Simulation summary

Al$_{2}$BiAsTe$_{4}$ (space group P2/m) was studied in HSE, where its computed band gap equals 0.00 eV. ε-Au$_{3}$In (+1.5% equibiaxial strain in (001)) was studied in HSE12s, where its computed band gap equals 0.00 eV. Ca$_{2}$MgNBi (space group P4/mmm) was studied in sX-LDA, where its computed band gap equals 0.00 eV. Cu2ZnSiS4 (space group Pmn21) was studied in DSH, where its computed band gap equals 3.27 eV. In the lab, it shows a band gap of 2.97 eV (wurtz-stannite, 300 K, indirect). rock-salt MgSe (space group Fm-3m) (under uniaxial strain of -3% in the [111] direction) was studied in HSE, where its computed band gap equals 2.43 eV. As measured, unstrained MgSe (zinc blende, F-43m) has a band gap of 4.05 eV (300 K). Within HSE, Be$_{4}$SeO$_{7}$ (space group F-43m) (in the unit cell of Be$_{4}$TeO$_{7}$) is found to have a computed band gap of 1.51 eV. Within HISS, Mg2CdZnO4 (space group Cm) is found to have a computed band gap of 3.83 eV. Zn$_{5}$S$_{2}$SeTe$_{2}$ (space group I-4m2) was studied in HSE, where its computed band gap equals 2.00 eV. Ca3Hg2P4 (space group C2/m) (on the lattice of Ca3Zn2P4) was studied in HSE12s+SOC, where its computed band gap equals 0.00 eV. Within PBEsol+DMFT, Ta2CrRu (space group Fm-3m) is found to have a computed band gap of 0.00 eV. Y$_{2}$Mn$_{4}$SnSi$_{3}$ (space group Amm2) was studied in HSE, where its computed band gap equals 0.00 eV. ZnCdSn$_{2}$P$_{3}$As (space group P1) (+2% equibiaxial strain in (001)) was studied in r²SCAN, where its computed band gap equals 0.58 eV. ordered HgSe$_{0.5}$Te$_{0.5}$ (space group P3m1) was studied in r2SCAN+rVV10+SOC, where its computed band gap equals 0.00 eV. LiAuP$_{2}$ (space group C2/m) was studied in r2SCAN+D3(BJ), where its computed band gap equals 0.42 eV. Within HSE, Mn$_{2}$InC$_{2}$ (space group Cmmm) (remark: not the ground state) is found to have a computed band gap of 0.00 eV. FrKI$_{2}$ (space group R-3m) (+3% equibiaxial strain in (0001), other strain components zero) was studied in DD-r2SCANH, where its computed band gap equals 6.10 eV. Within HSE, ScZrCu$_{2}$Ga$_{2}$ (space group P-6m2) (in the unit cell of YZrCu$_{2}$Ga$_{2}$) is found to have a computed band gap of 0.00 eV. Within GGA-PBEsol, Sc$_{2}$GaAlN$_{4}$ (space group C2/m) is found to have a computed band gap of 1.07 eV. Within r²SCAN, Sc3Y2GaN6 (space group P-6m2) is found to have a computed band gap of 1.55 eV. LaSbS$_{2}$F$_{2}$ (space group Pmn2$_{1}$) (+2.25% equibiaxial strain in (001)) was studied in DD-r2SCANH, where its computed band gap equals 2.88 eV. Within r²SCAN, In$_{2}$SnTeO$_{8}$ (space group Cmmm) (pressurized to 4 GPa) is found to have a computed band gap of 1.55 eV. Within HSE, Sn2TiTe6 (space group C2/m) is found to have a computed band gap of 0.00 eV. TaCu$_{2}$Al$_{3}$ (space group P4/mmm) was studied in HSE, where its computed band gap equals 0.00 eV. Within LDA, Mg$_{2}$LaPt$_{2}$ (space group I4/mmm) is found to have a computed band gap of 0.00 eV.